Computed values

We ran r2SCAN meta-GGA on Ti-site vanadium (site 1 of 2) in TiSi₃C₄ [No. 156] (V doping level: 25%) and found that its total spin moment per cell is 1 μ_B and its maximum local spin moment is 0.649 μ_B.
We ran DFT (PBEsol) on Si_As in ordered In₀.₂₅Ga₀.₇₅P₀.₇₅As₀.₂₅ [No. 160] (on 1 of 4 sublattice sites) and found that its energy of substitution is 1.1 eV.
When MgPb₆S₇ [No. 12] is calculated with MACE-MPA-0 (machine-learned potential), the heat of formation is -0.6 eV atom⁻¹.
When the (001) facet of NbRh [No. 11] (9.7 Å thick) is calculated with r2SCAN meta-GGA, the E_vac − EF is 4.1 eV.
When Pd_V in D022 vanadium trialuminide (on 1 of 9 sublattice sites) is calculated with HSE06 hybrid DFT, the electronic density of states near the Fermi level (within about 0.4 eV) is 0.136 states/eV per atom.
When O substituting for N (site 5 of 5) in Ga4Al2N5As [P3m1] (1 in 15) is calculated with DFT-LDA, the electronic density of states near the Fermi level (within about 0.4 eV) is 0.155 states/eV per atom.
When a neutral Tl interstitial in LiScTl2F6 [Fm-3m] (40-atom cell, from the pure elements) is calculated with HSE06 hybrid DFT (remark: doubtful: it includes the strain energy of another functional's geometry), the formation enthalpy is 5.3 eV.
We ran HSE06 hybrid DFT on H_O in Ti₄Cu₂O [No. 227] (on 1 of 4 sublattice sites) and found that its energy of substitution is 5.3 eV.